Simulation summary

K4Pb2S2TeSe (Pm) by r²SCAN+rVV10 (remark: doubtful: it includes the strain energy of another functional's geometry) => energy of mixing from K2PbSSe and K2PbSTe in the P21/m structure 2.723 meV/atom